## Pd8Zn2As in Immm
DFT-PBEsol results
remark: without LO-TO splitting
highest Γ-point phonon frequency: 297 cm^-1

## (001) Ca4Mg surface in P-42_1c, 11.5 Å thick film
DFT-PBEsol results
remark: doubtful: the k-mesh, or the interpolation on it, may be too coarse
work function φ: 2.82 eV